## monoclinic Sc2TaVAl2As2 in Pm, No. 6, 1 + 1 superlattice
PET-MAD-S 1.6 (machine-learned potential) results
formation energy: -0.46 eV atom⁻¹

## trigonal TaNbCN in P3m1, No. 156, 2 + 2 superlattice
DFT (PBE) results
formation energy: -0.94 eV atom⁻¹